LAK on r2SCAN geometries gives an O atom (bonded to 3 In and 1 Zn; 3.07 Å from the defect) at an O vacancy (charge +2; the missing O was bonded to 2 In and 1 Zn; nearest metals In at 2.2 Å, In at 2.3 Å, Zn at 2.5 Å, Zn at 2.9 Å and Ga at 3.5 Å) in amorphous In-Ga-Zn-O (In:Ga:Zn = 2:1:2) (remark: such values missed their lab check; a learned potential made the glass) a C_Q(¹⁷O) of -1.14 MHz.
LAK on r2SCAN geometries predicts that an O atom (neighbours Ga at 1.83 Å (which has 4 O), Ga at 1.92 Å (4 O), Ga at 1.98 Å (5 O); 1.82 Å from the defect) at an O vacancy (charge +2; the missing O was bonded to 3 Ga; nearest metals Ga at 2.0 Å, Ga at 2.2 Å, Ga at 2.6 Å, Ga at 3.1 Å and Ga at 3.4 Å) in amorphous-phase Ga2O3 (remark: such values missed their lab check; a learned potential made the glass) has a C_Q(¹⁷O) of 6.15 MHz and an asymmetry η_Q of the quadrupole coupling tensor of 0.10.
LAK on r2SCAN geometries predicts that an O atom (bonded to 3 Ga at 1.86 to 1.96 Å) (the lower in coupling of 2 such) in amorphous In-Ga oxide (In:Ga = 1:5) (defect-free, quenched sample 7) (remark: such values missed their lab check; a learned potential made the glass) has a C_Q(¹⁷O) of 4.80 MHz.
LAK on r2SCAN geometries gives an O atom (bonded to 2 Ga and 2 Zn at 1.88 to 2.24 Å) in amorphous GaZnO_x (Ga/Zn = 2/1) (defect-free quenched configuration #6) (remark: such values missed their lab check; a learned potential made the glass) a C_Q(¹⁷O) of -2.70 MHz.
LAK on r2SCAN geometries predicts that an O atom (bonded to 2 In and 1 Ga; 2.83 Å from the defect) at interstitial H (charge -1; as H on metal; nearest metals Ga at 1.6 Å, Ga at 2.0 Å, Ga at 2.9 Å, Ga at 3.0 Å and In at 3.1 Å) in amorphous InGaO_x (In/Ga = 1/2) (remark: such values missed their lab check; a learned potential made the glass; usually not the lowest form at this charge) has a C_Q(¹⁷O) of 4.89 MHz.
r2SCAN with semicore states gives an O atom (bonded to 2 In and 1 Ga at 1.86 to 2.22 Å) in amorphous In-Ga-Zn-O (In:Ga:Zn = 2:1:3) (defect-free quenched configuration #4) (remark: such values missed their lab check; a learned potential made the glass) a C_Q(¹⁷O) of 3.84 MHz.
r2SCAN gives an O atom (bonded to 1 Ga and 2 Zn; 3.02 Å from the defect) at interstitial H (charge -1; as a hydroxyl; nearest metals Zn at 2.6 Å, Zn at 2.7 Å, Zn at 2.9 Å, Ga at 3.0 Å and In at 3.2 Å) in amorphous In-Ga-Zn-O (In:Ga:Zn = 1:3:6) (remark: such values missed their lab check; a learned potential made the glass; it may ionize in a larger cell; metals trap two of the electrons, and in HSE06 such forms are almost never as stable as charge +1) a C_Q(¹⁷O) of 4.98 MHz and an asymmetry η_Q of the quadrupole coupling tensor of 0.44.
LAK on r2SCAN geometries gives an O atom (bonded to 1 In and 2 Ga; 1.99 Å from the defect) at an O vacancy (charge +2; the missing O was bonded to 2 In and 1 Ga; nearest metals Ga at 2.3 Å, In at 2.5 Å, Zn at 2.6 Å, In at 2.9 Å and Zn at 3.2 Å) in amorphous phase of InGaZnO4 (3 K/ps quench) (remark: such values missed their lab check; a learned potential made the glass; includes a lasting rearrangement of the glass) a C_Q(¹⁷O) of 4.05 MHz.
HSE06 on r2SCAN geometries predicts that an O atom (bonded to 1 In, 1 Ga and 1 Zn; 3.68 Å from the defect) at interstitial H (charge -1; as a hydroxyl; nearest metals Zn at 2.5 Å, Ga at 2.5 Å, Ga at 2.6 Å, Zn at 2.9 Å and Ga at 3.1 Å) in amorphous In-Ga-Zn oxide (In:Ga:Zn = 1:2:1) (remark: such values missed their lab check; a learned potential made the glass; it may ionize in a larger cell; metals trap two of the electrons, and in HSE06 such forms are almost never as stable as charge +1; includes a lasting rearrangement of the glass) has a C_Q(¹⁷O) of 5.31 MHz.
LAK on r2SCAN geometries predicts that an O atom (bonded to 4 In; 3.51 Å from the defect) at interstitial H (charge -1; as a hydroxyl; nearest metals In at 2.5 Å, In at 2.6 Å, In at 2.7 Å, In at 2.7 Å and In at 3.0 Å) in amorphous In-Ga-Zn-O (In:Ga:Zn = 10:1:1) (remark: such values missed their lab check; a learned potential made the glass; it may ionize in a larger cell; metals trap two of the electrons, and in HSE06 such forms are almost never as stable as charge +1; includes a lasting rearrangement of the glass) has a C_Q(¹⁷O) of -2.84 MHz.
r2SCAN gives an O atom (bonded to 2 Ga and 1 Zn; 2.92 Å from the defect) at an O vacancy holding one H (charge -1; as H on metal; the missing O was bonded to 2 Ga and 1 Zn; nearest metals Ga at 1.2 Å, Ga at 1.7 Å, Zn at 2.7 Å, Ga at 3.5 Å and Zn at 3.6 Å) in amorphous GaZnO_x (Ga/Zn = 1/1) (remark: such values missed their lab check; a learned potential made the glass; metals trap two of the electrons) a C_Q(¹⁷O) of 4.63 MHz and an asymmetry η_Q of the quadrupole coupling tensor of 0.29.
LAK on r2SCAN geometries gives an O atom (bonded to 1 In and 2 Zn at 1.86 to 2.12 Å) in amorphous In-Ga-Zn oxide (In:Ga:Zn = 5:1:6) (defect-free, quenched sample 5) (remark: such values missed their lab check; a learned potential made the glass) a C_Q(¹⁷O) of 4.49 MHz.
HSE06 on r2SCAN geometries predicts that an O atom (bonded to 4 In; 3.35 Å from the defect) at an O vacancy holding one H (charge +1; as H on metal; the missing O was bonded to 3 In; nearest metals In at 2.1 Å, In at 2.2 Å, In at 2.2 Å, In at 3.0 Å and In at 3.5 Å) in amorphous In-Ga-Zn-O (In:Ga:Zn = 4:1:1) (remark: such values missed their lab check; a learned potential made the glass) has a C_Q(¹⁷O) of -3.42 MHz.
LAK on r2SCAN geometries gives an O atom (bonded to 2 In and 2 Zn; 3.33 Å from the defect) at interstitial H (charge +1; as a hydroxyl; nearest metals In at 2.6 Å, In at 2.6 Å, In at 2.6 Å, In at 2.8 Å and Zn at 2.8 Å) in amorphous InZnO_x (In/Zn = 5/1) (remark: such values missed their lab check; a learned potential made the glass; includes a lasting rearrangement of the glass) a C_Q(¹⁷O) of 2.31 MHz.
LAK on r2SCAN geometries gives an O atom (bonded to 4 In at 2.10 to 2.19 Å) in amorphous-phase In2O3 (defect-free quenched configuration #7) (remark: such values missed their lab check; a learned potential made the glass) a C_Q(¹⁷O) of -1.51 MHz.
r2SCAN with semicore states predicts that an O atom (bonded to 4 Zn at 1.94 to 1.99 Å) in amorphous GaZnO_x (Ga/Zn = 1/2) (defect-free quenched configuration #7) (remark: such values missed their lab check; a learned potential made the glass) has a C_Q(¹⁷O) of 1.28 MHz.
HSE06 on r2SCAN geometries gives an O atom (bonded to 4 In; 3.49 Å from the defect) at an O vacancy (charge 0; the missing O was bonded to 3 In and 1 Zn; nearest metals In at 1.6 Å, Zn at 1.8 Å, In at 2.0 Å, In at 2.9 Å and In at 3.7 Å) in amorphous InZnO_x (In/Zn = 2/1) (remark: such values missed their lab check; a learned potential made the glass; includes a lasting rearrangement of the glass) a C_Q(¹⁷O) of -3.86 MHz.
HSE06 on r2SCAN geometries gives an O atom (neighbours Ga at 1.90 Å (which has 5 O), In at 2.06 Å (5 O), In at 2.12 Å (6 O); 2.75 Å from the defect) at interstitial H (charge -1; as H on metal; nearest metals In at 1.8 Å, In at 2.0 Å, Ga at 2.9 Å, In at 3.1 Å and In at 3.3 Å) in amorphous InGaO_x (In/Ga = 3/1) (remark: such values missed their lab check; a learned potential made the glass; usually not the lowest form at this charge) a C_Q(¹⁷O) of 4.37 MHz and an asymmetry η_Q of the quadrupole coupling tensor of 0.71.
LAK on r2SCAN geometries predicts that an O atom (bonded to 2 In and 1 Ga; 2.90 Å from the defect) at an O vacancy holding one H (charge +1; as H on metal; the missing O was bonded to 2 In and 1 Ga; nearest metals Ga at 1.9 Å, In at 2.1 Å, In at 2.7 Å, In at 3.3 Å and In at 3.5 Å) in amorphous InGaO_x (In/Ga = 2/1) (remark: such values missed their lab check; a learned potential made the glass) has a C_Q(¹⁷O) of 4.32 MHz.
LAK on r2SCAN geometries gives an O atom (bonded to 1 In and 2 Ga; 3.78 Å from the defect) at interstitial H (charge -1; as H on metal; nearest metals Ga at 1.7 Å, In at 1.9 Å, Ga at 2.8 Å, Ga at 3.0 Å and Ga at 3.0 Å) in amorphous In-Ga-Zn-O (In:Ga:Zn = 2:3:1) (remark: such values missed their lab check; a learned potential made the glass; usually not the lowest form at this charge) a C_Q(¹⁷O) of 4.55 MHz.
LAK on r2SCAN geometries predicts that an O atom (bonded to 2 In and 2 Ga at 1.90 to 2.31 Å) in amorphous InGaO_x (In/Ga = 1/1) (defect-free quenched configuration #7) (remark: such values missed their lab check; a learned potential made the glass) has a C_Q(¹⁷O) of 2.93 MHz.
r2SCAN gives an O atom (bonded to 1 In and 2 Ga; 2.69 Å from the defect) at an O vacancy holding one H (charge +1; as H on metal; the missing O was bonded to 2 In and 2 Ga; nearest metals Ga at 1.8 Å, Ga at 2.1 Å, In at 2.5 Å, In at 2.6 Å and In at 3.6 Å) in amorphous In-Ga-Zn-O (In:Ga:Zn = 3:2:1) (remark: such values missed their lab check; a learned potential made the glass) a C_Q(¹⁷O) of 4.26 MHz and an asymmetry η_Q of the quadrupole coupling tensor of 0.82.
r2SCAN gives an O atom (bonded to 1 Ga and 2 Zn; 3.36 Å from the defect) at an O vacancy with one H 2.4 Å away (charge -1; as H on metal; the missing O was bonded to 4 Zn; the metals nearest to the vacant site are Zn at 1.6 Å, Zn at 1.6 Å, Zn at 1.8 Å, Zn at 2.3 Å and Zn at 3.2 Å) in amorphous Ga-Zn oxide (Ga:Zn = 1:5) (remark: such values missed their lab check; a learned potential made the glass; the structure isn't a minimum in HSE06; it may ionize in a larger cell; metals trap two of the electrons, and in HSE06 such forms are almost never as stable as charge +1) a C_Q(¹⁷O) of -4.18 MHz and an asymmetry η_Q of the quadrupole coupling tensor of 0.89.
r2SCAN gives an O atom (bonded to 2 In and 2 Zn; 3.68 Å from the defect) at an O vacancy (charge +2; the missing O was bonded to 1 In, 1 Ga and 1 Zn; nearest metals In at 2.3 Å, Zn at 2.7 Å, Zn at 2.7 Å, Ga at 3.2 Å and Ga at 3.4 Å) in amorphous In-Ga-Zn-O (In:Ga:Zn = 4:2:3) (remark: such values missed their lab check; a learned potential made the glass; includes a lasting rearrangement of the glass; the sign means little, as η is near 1) a C_Q(¹⁷O) of 1.65 MHz and an asymmetry η_Q of the quadrupole coupling tensor of 0.90.
r2SCAN predicts that an O atom (bonded to 3 Ga; 2.82 Å from the defect) at interstitial H (charge -1; as H on metal; nearest metals Ga at 1.6 Å, Zn at 2.2 Å, Zn at 2.8 Å, Ga at 2.9 Å and Ga at 3.0 Å) in amorphous Ga-Zn oxide (Ga:Zn = 5:1) (remark: such values missed their lab check; a learned potential made the glass; usually not the lowest form at this charge) has a C_Q(¹⁷O) of 5.80 MHz and an asymmetry η_Q of the quadrupole coupling tensor of 0.10.
LAK on r2SCAN geometries predicts that an O atom (bonded to 1 In, 1 Ga and 2 Zn; 3.81 Å from the defect) at an O vacancy (charge 0; the missing O was bonded to 1 Ga and 3 Zn; nearest metals Zn at 1.2 Å, Ga at 1.4 Å, Zn at 3.0 Å, Zn at 3.2 Å and Ga at 3.2 Å) in amorphous In-Ga-Zn oxide (In:Ga:Zn = 1:3:2) (remark: such values missed their lab check; a learned potential made the glass; includes a lasting rearrangement of the glass) has a C_Q(¹⁷O) of -1.82 MHz.
LAK on r2SCAN geometries gives an O atom (bonded to 2 In and 2 Zn at 1.93 to 2.44 Å) in amorphous InZnO_x (In/Zn = 1/3) (defect-free quenched configuration #6) (remark: such values missed their lab check; a learned potential made the glass) a C_Q(¹⁷O) of 3.32 MHz.